## Hf monomer on Ag(100)
r²SCAN+rVV10 results
dTS(ad–Ag), shortest, lowest-barrier hop: 2.58 angstrom
adatom z coordinate at the saddle point of the easiest hop, with the clean surface's topmost atom at z = 0: 1.78 angstrom
Bader charge at the transition state of the lowest-barrier hop: 0.96 e
unsigned Hirshfeld spin moment of the adatom in the transition state for the easiest hop: 1.07 μB